{"compound": "La4Ni3FeO12", "space_group": "P-1", "method": "r2SCAN+U", "electric field gradient (EFG) V_zz at iron nuclei [×10²¹ V/m²]": 0.74, "EFG asymmetry parameter η at the Fe site": 0.55}
{"compound": "Rh₅CuIn₆", "space_group": "#10", "method": "DFT-r2SCAN", "electric field gradient (EFG) V_zz at copper nuclei [×10²¹ V/m²]": 2.95, "EFG asymmetry parameter η at the Cu site": 0.62, "size of the Cu NMR quadrupolar coupling C_Q [MHz]": 15.7, "max. NQR freq. (Cu) [MHz]": 8.34}
{"compound": "K₃Sc(PO₄)₂", "space_group": "#147", "method": "DFT-r2SCAN", "electric field gradient (EFG) V_zz at phosphorus nuclei [×10²¹ V/m²]": -2.70, "EFG asymmetry parameter η at the P site": 0.22}
{"compound": "Cr₂MnFeN", "space_group": "#123", "method": "DFT-r2SCAN", "electric field gradient (EFG) V_zz at chromium nuclei [×10²¹ V/m²]": -4.77, "EFG asymmetry parameter η at the Cr site": 0.90, "size of the Cr NMR quadrupolar coupling C_Q [MHz]": 17.3, "max. NQR freq. (Cr) [MHz]": 9.74, "electric field gradient (EFG) V_zz at manganese nuclei [×10²¹ V/m²]": 1.05, "EFG asymmetry parameter η at the Mn site": 0.00}
{"compound": "TcTeS", "space_group": "#216", "method": "DFT-r2SCAN", "electric field gradient (EFG) V_zz at technetium nuclei [×10²¹ V/m²]": -2.07, "EFG asymmetry parameter η at the Tc site": 0.00, "size of the Tc NMR quadrupolar coupling C_Q [MHz]": 6.45, "max. NQR freq. (Tc) [MHz]": 1.08, "electric field gradient (EFG) V_zz at tellurium nuclei [×10²¹ V/m²]": -7.52, "EFG asymmetry parameter η at the Te site": 0.00}
{"compound": "C₂₀H₁₈F₄N₂NiO₆", "space_group": "#2", "method": "r2SCAN+rVV10", "electric field gradient (EFG) V_zz at nitrogen nuclei [×10²¹ V/m²]": -6.79, "EFG asymmetry parameter η at the N site": 0.23, "size of the N NMR quadrupolar coupling C_Q [MHz]": 3.35, "max. NQR freq. (N) [MHz]": 2.71, "electric field gradient (EFG) V_zz at nickel nuclei [×10²¹ V/m²]": -3.03, "EFG asymmetry parameter η at the Ni site": 0.23}
{"compound": "Sr5Ca3Te8", "space_group": "R-3m", "method": "r2SCAN+rVV10", "electric field gradient (EFG) V_zz at calcium nuclei [×10²¹ V/m²]": 0.119, "EFG asymmetry parameter η at the Ca site": 0.85, "size of the Ca NMR quadrupolar coupling C_Q [MHz]": 0.118, "max. NQR freq. (Ca) [MHz]": 0.023}
{"compound": "Bi2CoTiO6", "space_group": "R3", "method": "r2SCAN+U", "electric field gradient (EFG) V_zz at cobalt nuclei [×10²¹ V/m²]": 9.55, "EFG asymmetry parameter η at the Co site": 0.00, "size of the Co NMR quadrupolar coupling C_Q [MHz]": 97.0, "max. NQR freq. (Co) [MHz]": 20.8, "electric field gradient (EFG) V_zz at titanium nuclei [×10²¹ V/m²]": 2.64, "EFG asymmetry parameter η at the Ti site": 0.00}
{"compound": "LaNi₃GaB", "space_group": "#191", "method": "DFT-r2SCAN", "electric field gradient (EFG) V_zz at nickel nuclei [×10²¹ V/m²]": -1.83, "EFG asymmetry parameter η at the Ni site": 0.36, "size of the Ni NMR quadrupolar coupling C_Q [MHz]": 7.17, "max. NQR freq. (Ni) [MHz]": 3.66, "electric field gradient (EFG) V_zz at gallium nuclei [×10²¹ V/m²]": -7.09, "EFG asymmetry parameter η at the Ga site": 0.00}
{"compound": "Sr₃Pd₂Si₄", "space_group": "#12", "method": "DFT-r2SCAN", "electric field gradient (EFG) V_zz at palladium nuclei [×10²¹ V/m²]": -10.5, "EFG asymmetry parameter η at the Pd site": 0.48, "size of the Pd NMR quadrupolar coupling C_Q [MHz]": 168, "max. NQR freq. (Pd) [MHz]": 48.3}
{"compound": "Y3NiAl3Ge2", "space_group": "P-62m", "method": "DFT-r2SCAN", "electric field gradient (EFG) V_zz at yttrium nuclei [×10²¹ V/m²]": -1.14, "EFG asymmetry parameter η at the Y site": 0.53, "electric field gradient (EFG) V_zz at nickel nuclei [×10²¹ V/m²]": 1.74, "EFG asymmetry parameter η at the Ni site": 0.00, "size of the Ni NMR quadrupolar coupling C_Q [MHz]": 6.82, "max. NQR freq. (Ni) [MHz]": 3.41}
{"compound": "KIn3O2F6", "space_group": "P-3m1", "method": "DFT-r2SCAN", "electric field gradient (EFG) V_zz at potassium nuclei [×10²¹ V/m²]": -2.03, "EFG asymmetry parameter η at the K site": 0.00, "size of the K NMR quadrupolar coupling C_Q [MHz]": 2.96, "max. NQR freq. (K) [MHz]": 1.48, "electric field gradient (EFG) V_zz at indium nuclei [×10²¹ V/m²]": -19.4, "EFG asymmetry parameter η at the In site": 0.16}